Computed values

CsKCa2As2 (space group P4mm) by TASK => electron effective mass 0.87 m₀
trigonal Mg₃ZnSn₂O₈ (space group P-3m1) by GGA-PBEsol => electron effective mass 0.27 m₀